Computed values

1. Mn₂RuGa₃ [No. 123]: PET-OMat-S (machine-learned potential) (remark: doubtful: it relaxed to a cell whose proportions differ from the given one's by over 8%) highest zone-centre vibration of the computed cell 237.8 cm⁻¹
2. CaMgAgAu [No. 8]: PET-OMat-S (machine-learned potential) highest zone-centre vibration of the computed cell 235.7 cm⁻¹, energy of mixing from CaMgAu2 and CaMgAg2 in the R-3m structure -14.34 meV/atom
3. Ba₂CaTa₂O₈ [No. 166]: PBEsol highest zone-centre vibration of the computed cell 904.2 cm⁻¹
4. ordered Mg₀.₅Hg₀.₅Te [No. 115]: WC highest zone-centre vibration of the computed cell 261.8 cm⁻¹, energy of mixing from HgTe and MgTe in the F-43m structure 16.21 meV/atom
5. cubic boron arsenide: PBEsol highest zone-centre vibration of the computed cell 692.6 cm⁻¹
6. ZrVGe [No. 129]: PET-OMat-S (machine-learned potential) highest zone-centre vibration of the computed cell 291.7 cm⁻¹
7. Zr₃Sn [No. 221]: SevenNet-l3i5 (machine-learned potential) highest zone-centre vibration of the computed cell 145.1 cm⁻¹
8. Y2SiGeO7 [P21/m]: r2SCAN highest zone-centre vibration of the computed cell 1002 cm⁻¹, energy of mixing from Y2Si2O7 and Y2Ge2O7 in the P21/m structure 0.459 meV/atom
9. Cs₂SnCl₄I₂ [No. 139]: HSE06 highest zone-centre vibration of the computed cell 283.4 cm⁻¹
10. ordered Mg₀.₅Cd₀.₅S [No. 115]: r²SCAN+D4 highest zone-centre vibration of the computed cell 346.5 cm⁻¹, energy of mixing from MgS and CdS in the F-43m structure 0.646 meV/atom
11. ordered Rb₀.₅K₀.₂₅Na₀.₂₅AuSe₀.₅S₀.₅ [No. 44]: PBE0 highest zone-centre vibration of the computed cell 329.0 cm⁻¹
12. ordered In₀.₅Ga₀.₂₅Al₀.₂₅P [No. 8]: r2SCAN highest zone-centre vibration of the computed cell 423.8 cm⁻¹
13. NaAlPoTe [No. 46]: r2SCAN highest zone-centre vibration of the computed cell 327.3 cm⁻¹, energy of mixing from NaAlPo2 and NaAlTe2 in the I4/mcm structure 3.163 meV/atom
14. Fe2GaV [Fm-3m]: MACE-MPA-0 (machine-learned potential) highest zone-centre vibration of the computed cell 288.7 cm⁻¹
15. Cu₂HgGeTeS₂Se [No. 8]: r2SCAN highest zone-centre vibration of the computed cell 325.2 cm⁻¹, energy of mixing from Cu2HgGeS3Se and Cu2HgGeTe3Se in the Cm structure 25.10 meV/atom
16. bismuth sulfobromide [No. 2]: rVV10 highest zone-centre vibration of the computed cell 268.1 cm⁻¹
17. Ba₂Bi₂O₂Te₂S [No. 12]: HSE06 highest zone-centre vibration of the computed cell 528.8 cm⁻¹, energy of mixing from Ba2Bi2O2S3 and Ba2Bi2O2Te3 in the C2/m structure -12.56 meV/atom
18. GaAlTeSSe [No. 1]: PBEsol highest zone-centre vibration of the computed cell 465.7 cm⁻¹, energy of mixing from GaAlS2Se and GaAlTe2Se in the Cm structure 9.709 meV/atom
19. Mg₂GaSbN₄ [No. 31]: r2SCAN highest zone-centre vibration of the computed cell 710.1 cm⁻¹
20. TiWSTe₃ [No. 8]: rVV10 highest zone-centre vibration of the computed cell 334.1 cm⁻¹
21. RbCdCl₂Br [No. 123]: AM05 highest zone-centre vibration of the computed cell 253.0 cm⁻¹
22. ordered CsAuZnTe₁.₅Se₀.₅ [No. 8]: HSE06 highest zone-centre vibration of the computed cell 215.1 cm⁻¹, energy of mixing from CsAuZnSe2 and CsAuZnTe2 in the Cmme structure 2.794 meV/atom
23. RbAgSe [P4/nmm]: r2SCAN highest zone-centre vibration of the computed cell 138.9 cm⁻¹
24. Sn5PbSiO8 [Imm2]: r2SCAN highest zone-centre vibration of the computed cell 841.7 cm⁻¹
25. CsNaC2 [Pmmn]: PBEsol highest zone-centre vibration of the computed cell 1843 cm⁻¹
26. Rb₂NaInI₂Cl₂ [No. 10]: HSE06 highest zone-centre vibration of the computed cell 156.1 cm⁻¹
27. Si6C3SnGe2 [Fmm2]: r2SCAN highest zone-centre vibration of the computed cell 700.8 cm⁻¹, energy of mixing from Si2CSn and Si2CGe in the Fmm2 structure -0.422 meV/atom
28. FeNi₃ [No. 123]: r2SCAN (remark: not the ground state; doubtful) highest zone-centre vibration of the computed cell 292.0 cm⁻¹
29. K₄SiCN₄ [No. 12]: r2SCAN highest zone-centre vibration of the computed cell 1965 cm⁻¹
30. Ba2SrCaBi2Br2 [R3m]: r2SCAN highest zone-centre vibration of the computed cell 151.1 cm⁻¹, energy of mixing from BaCaBiBr and BaSrBiBr in the R-3m structure 6.296 meV/atom
31. SrMgGe [Pnma]: PET-OMAD-S (machine-learned potential) highest zone-centre vibration of the computed cell 243.0 cm⁻¹
32. Al7GaC2O8 [Cm]: r2SCAN highest zone-centre vibration of the computed cell 910.5 cm⁻¹, energy of mixing from Al4CO4 and Ga4CO4 in the Cmc21 structure 1.367 meV/atom